DFT results

formula & space group & theory & heat of formation [eV/atom] \\
\hline
HfZr$_4$N$_5$ & R$\bar{3}$m, rhombohedral & DFT (PBEsol) & -2.0 \\
Mg3AlSi8 & R-3m & PET-OMat-S (machine-learned potential) & 0.1 \\